First-principles data

- HfCp(NMe2)3 adsorbed on fluorinated rutile SnO2(110), with 4.7 terminal F and 4.7 bridging F per nm², coverage 0.78 per nm², intact: r²SCAN+rVV10 (remark: the gap nearly closes, so it's sensitive to the cell and method; at best metastable, as a reacted form is lower in r2SCAN+rVV10) nonlocal dispersion contribution to the adsorption energy -0.60 eV